DFT results

crystal  symmetry  theory  volume per atom [Å^3/atom]
SnSi2CGe2  P3m1  SevenNet-0 (machine-learned potential)  19.8
Ti3SeS5  P31m  r2SCAN+D3(BJ)  19.6
K2InBiCl6  R3  DFT (PBEsol)  33.1
La2AgCuSi2  P-6m2  MACE-MPA-0 (machine-learned potential)  22.8